Computed values

r2SCAN meta-GGA run on zinc scandium gallium oxide ZnSc3Ga3O10 [P2/m, no. 10] finished: net magnetic moment = 0.00 μB per atom
r2SCAN meta-GGA run on CsTi6C4O4 [P2_1/m, no. 11], (001) face finished: surface energy = 0.33 J/m²
r2SCAN meta-GGA run on tantalum technetium boride Ta2TcB2 [Pmmn, no. 59] finished: formation energy = -0.75 eV per atom
r2SCAN meta-GGA run on Hf3Ni2Si [Cmcm] finished: net magnetic moment = 0.00 μB per atom
r2SCAN+U run on barium nickel titanium oxide Ba2NiTiO6 [P-3m1, no. 164] finished: formation energy = -2.57 eV per atom
HSE06 hybrid DFT run on NaOH·H2O [P2_1/c, no. 14] finished: calculated least direct gap = 5.99 eV
r2SCAN meta-GGA run on K8Sr8PbSn7HCl38F [P1, no. 1] finished: energy above competing phases = 33 meV/atom
r2SCAN meta-GGA run on MnRh2GaAl3 [R3m] finished: net magnetic moment = 0.00 μB per atom